Calculated properties

formula & case & method & remark & harmonic wavenumber (intensity-weighted mean) [cm-1] \\
\hline
amorphous HfO$_{2}$ with 6.7 OH/nm² & band of the bend of OH bonded to two Hf (the 2nd highest in wavenumber of 6 such; 2 modes per cell), 1.2 nm² surface cell & rev-vdW-DF2 & such values missed their lab check in r2SCAN+rVV10; one small patch, and a learned potential made the glass & 938 \\